* F1 In1 O1 (P4$_1$2$_1$2): r2SCAN+SOC valence spin splitting 0.00 meV, conduction spin splitting 0.00 meV
* Al4 Sr1 Te7 (Pmn2$_1$): r2SCAN+SOC valence spin splitting 28 meV, conduction spin splitting 5 meV, conduction spin splitting coefficient α 0.17 eV Å
* Ba4O3F2 (C2/m): r2SCAN+SOC valence spin splitting 0.00 meV, valence spin splitting coefficient α 0.00 eV Å, conduction spin splitting 0.00 meV, conduction spin splitting coefficient α 0.00 eV Å
* Cl1 Cu1 O2 Sr2 (R$\bar{3}$m): r2SCAN+SOC valence spin splitting 0.00 meV, valence spin splitting coefficient α 0.00 eV Å, conduction spin splitting 0.00 meV, conduction spin splitting coefficient α 0.00 eV Å
* C$_{16}$H$_{12}$Br$_2$N$_4$O (Fdd2): r2SCAN+SOC valence spin splitting 3 meV, conduction spin splitting 0.00 meV
* Ce1 F6 Na2 (P321): r2SCAN+SOC valence spin splitting 13 meV, conduction spin splitting 0.00 meV
* Cu1 S4 Sb1 Tl2 (I$\bar{4}$): r2SCAN+SOC valence spin splitting 0.00 meV, valence spin splitting coefficient α 0.13 eV Å, conduction spin splitting 49 meV
* Al5 In3 O12 (Ia$\bar{3}$d): r2SCAN+SOC valence spin splitting 0.00 meV, valence spin splitting coefficient α 0.00 eV Å, conduction spin splitting 0.00 meV, conduction spin splitting coefficient α 0.00 eV Å
* O3 Sb2 (Fd$\bar{3}$m): r2SCAN+SOC valence spin splitting 0.00 meV, valence spin splitting coefficient α 0.00 eV Å, conduction split off energy 0.11 eV, conduction spin splitting 0.00 meV, conduction spin splitting coefficient α 0.00 eV Å
* CsRh5S8 (C2/m): r2SCAN+SOC valence spin splitting 0.00 meV, valence spin splitting coefficient α 0.00 eV Å, conduction spin splitting 0.00 meV, conduction spin splitting coefficient α 0.00 eV Å
* H2 Na1 O4 P1 (P2$_1$/c): r2SCAN+SOC valence spin splitting 0.00 meV, valence spin splitting coefficient α 0.00 eV Å, conduction spin splitting 0.00 meV, conduction spin splitting coefficient α 0.00 eV Å
* Ba4 Nb2 O9 (P$\bar{3}$m1): r2SCAN+SOC valence spin splitting 0.00 meV, valence spin splitting coefficient α 0.00 eV Å, conduction spin splitting 0.00 meV, conduction spin splitting coefficient α 0.00 eV Å
* B2 K1 O6 Ra1 Y1 (R3m): r2SCAN+SOC valence spin splitting 0.00 meV, conduction spin splitting 1 meV, conduction spin splitting coefficient α 0.06 eV Å
* Cl2 H1 Rb1 (R$\bar{3}$m): r2SCAN+SOC valence spin splitting 0.00 meV, valence spin splitting coefficient α 0.00 eV Å, conduction spin splitting 0.00 meV, conduction spin splitting coefficient α 0.00 eV Å
* AgTe (Pnma): r2SCAN+SOC valence spin splitting 0.00 meV, valence spin splitting coefficient α 0.00 eV Å, conduction spin splitting 0.00 meV, conduction spin splitting coefficient α 0.00 eV Å
* K1 Nb2 P1 S10 (Pca2$_1$): r2SCAN+SOC valence spin splitting 0.00 meV, conduction spin splitting 2 meV
* C$_9$H$_{13}$N$_5$O$_5$ (P2$_1$): r2SCAN+SOC valence spin splitting 0.00 meV, conduction spin splitting 0.00 meV
* La2 O2 Te1 (P6$_3$/mmc): r2SCAN+SOC valence spin splitting 0.00 meV, valence spin splitting coefficient α 0.00 eV Å, conduction spin splitting 0.00 meV, conduction spin splitting coefficient α 0.00 eV Å
* C$_{14}$H$_{10}$BrN$_3$O$_3$S (P$\bar{1}$): r2SCAN+SOC valence spin splitting 0.00 meV, valence spin splitting coefficient α 0.00 eV Å, conduction spin splitting 0.00 meV, conduction spin splitting coefficient α 0.00 eV Å
* As1 Bi1 O5 Pb1 (C2/m): r2SCAN+SOC valence spin splitting 0.00 meV, valence spin splitting coefficient α 0.00 eV Å, conduction spin splitting 0.00 meV, conduction spin splitting coefficient α 0.00 eV Å
* C$_{12}$H$_8$CuIN$_4$ (P$\bar{1}$): r2SCAN+SOC valence spin splitting 0.00 meV, valence spin splitting coefficient α 0.00 eV Å, conduction spin splitting 0.00 meV, conduction spin splitting coefficient α 0.00 eV Å
* Li2 Na1 O6 Rh3 (C2/m): r2SCAN+SOC valence spin splitting 0.00 meV, valence spin splitting coefficient α 0.00 eV Å, conduction spin splitting 0.00 meV, conduction spin splitting coefficient α 0.00 eV Å
* P1 S2 Se2 Y1 (P$\bar{1}$): r2SCAN+SOC valence spin splitting 0.00 meV, valence spin splitting coefficient α 0.00 eV Å, conduction spin splitting 0.00 meV, conduction spin splitting coefficient α 0.00 eV Å
* Pa1 Sr2 Te6 Tl3 (C2/m): r2SCAN+SOC valence spin splitting 0.00 meV, valence spin splitting coefficient α 0.00 eV Å, conduction spin splitting 0.00 meV, conduction spin splitting coefficient α 0.00 eV Å
* Fr3Sn2Br7 (I4/mmm): r2SCAN+SOC valence spin splitting 0.00 meV, valence spin splitting coefficient α 0.00 eV Å, conduction spin splitting 0.00 meV, conduction spin splitting coefficient α 0.00 eV Å
* SrBiO3 (R-3): r2SCAN+SOC valence spin splitting 0.00 meV, valence spin splitting coefficient α 0.00 eV Å, conduction spin splitting 0.00 meV, conduction spin splitting coefficient α 0.00 eV Å
* C$_4$H$_7$ClN$_2$Na$_2$O$_4$S (Imma): r2SCAN+SOC valence spin splitting 0.00 meV, valence spin splitting coefficient α 0.00 eV Å, conduction spin splitting 0.00 meV, conduction spin splitting coefficient α 0.00 eV Å
* Lu2 Mo4 O15 (P2$_1$/c): r2SCAN+SOC valence spin splitting 0.00 meV, valence spin splitting coefficient α 0.00 eV Å, conduction spin splitting 0.00 meV, conduction spin splitting coefficient α 0.00 eV Å
* C$_{22}$H$_{14}$N$_2$ (P$\bar{1}$): r2SCAN+SOC valence spin splitting 0.00 meV, valence spin splitting coefficient α 0.00 eV Å, conduction spin splitting 0.00 meV, conduction spin splitting coefficient α 0.00 eV Å
* Na3 Sb2 Sc1 Se6 (C2/m): r2SCAN+SOC valence spin splitting 0.00 meV, valence spin splitting coefficient α 0.00 eV Å, conduction spin splitting 0.00 meV, conduction spin splitting coefficient α 0.00 eV Å
* inverse spinel Zn$_2$SnO$_4$ (Imma): r2SCAN+SOC valence spin splitting 0.00 meV, valence spin splitting coefficient α 0.00 eV Å, conduction spin splitting 0.00 meV, conduction spin splitting coefficient α 0.00 eV Å
* Ag3GaS3 (P21/c): r2SCAN+SOC valence spin splitting 0.00 meV, valence spin splitting coefficient α 0.00 eV Å, conduction spin splitting 0.00 meV, conduction spin splitting coefficient α 0.00 eV Å